The (100) surface of W4Mo (space group I4/m) (10.6 Å film) was studied in MS-B86bl (remark: doubtful: it includes the strain energy of another functional's geometry), where its surface formation energy equals 3.86 J/m².
a (010)-oriented Tl<sub>2</sub>Cu<sub>2</sub>ZrS<sub>4</sub> surface (space group No. 12) (5.6 Å thick film) was studied in PET-MAD-S 1.6 (machine-learned potential), where its surface formation energy equals 0.48 J/m².
Within GGA-PBEsol, a (001)-oriented CsAgTeS<sub>3</sub> surface (space group No. 14) (4.1 Å thick film) is found to have a surface formation energy of 0.26 J/m².
Within PET-OMat-S (machine-learned potential), a (100)-oriented ScFe<sub>4</sub>As<sub>2</sub> surface (space group No. 136) (6.9 Å thick film) is found to have a surface formation energy of 1.48 J/m².
a (001)-oriented RbAgS<sub>3</sub> surface (space group No. 15) (10.5 Å thick film) was studied in PET-OMat-S (machine-learned potential), where its surface formation energy equals 0.07 J/m².
a (010)-oriented ordered Cd<sub>0.6</sub>Hg<sub>0.4</sub>S surface (space group No. 44) (10.3 Å thick film) was studied in GGA-PBEsol, where its surface formation energy equals 0.25 J/m².
The (001) surface of Au3In (space group Pmmn) (5.1 Å film) was studied in MACE-MPA-0 (machine-learned potential), where its surface formation energy equals 0.37 J/m².
Within mBEEF, a (110)-oriented Sr<sub>2</sub>MgAg surface (space group No. 123) (5.5 Å thick film) (remark: doubtful: it includes the strain energy of another functional's geometry) is found to have a surface formation energy of 0.41 J/m².
a (0001)-oriented Ta<sub>2</sub>W<sub>5</sub> surface (space group No. 166) (6.4 Å thick film) was studied in r2SCAN meta-GGA, where its surface formation energy equals 3.80 J/m².
Within MACE-MPA-0 (machine-learned potential), a (11-20)-oriented SrMgAg<sub>2</sub>Zn<sub>2</sub> surface (space group No. 164) (9.0 Å thick film) is found to have a surface formation energy of 0.70 J/m².
The (001) surface of Nb4Au (space group C2/m) (21.7 Å film) was studied in HSEsol (remark: doubtful: it includes the strain energy of another functional's geometry), where its surface formation energy equals 2.48 J/m².
Within DFT-LDA, the (10-10) surface of NaLuO2 (space group R-3m) (5.7 Å film) (remark: doubtful: it includes the strain energy of another functional's geometry) is found to have a surface formation energy of 2.16 J/m².
a (010)-oriented CsMgTlTe<sub>2</sub> surface (space group No. 12) (9.4 Å thick film) was studied in GGA-PBEsol, where its surface formation energy equals 0.26 J/m².
Within MS1, a (110)-oriented Ir<sub>3</sub>InAl<sub>2</sub> surface (space group No. 123) (6.3 Å thick film) (remark: doubtful: it includes the strain energy of another functional's geometry) is found to have a surface formation energy of 2.18 J/m².
a (010)-oriented Cs<sub>4</sub>RhO<sub>4</sub> surface (space group No. 12) (13.2 Å thick film) was studied in r2SCAN+D3(BJ)-ATM, where its surface formation energy equals 0.55 J/m².
a (110)-oriented Ag<sub>4</sub>SnSb surface (space group No. 123) (10.5 Å thick film) was studied in r2SCAN meta-GGA, where its surface formation energy equals 0.38 J/m².